crystal  space group  functional  result
C8H24FeGe4N2S10  I-4  r²SCAN+rVV10  distance to the next valence band of its spin 0.82 eV
GaPt5Fe4  P4/mmm  DFT-r2SCAN  formation energy -0.38 eV/atom